First-principles data

Q: What does HSE06 give for Hf$_3$ZrNi$_4$Ga$_2$BiSb (space group C2)?
A: The mixing enthalpy with respect to C2 Hf$_3$ZrNi$_4$Ga$_2$Sb$_2$ and C2 Hf$_3$ZrNi$_4$Ga$_2$Bi$_2$ is 1.843 meV atom⁻¹.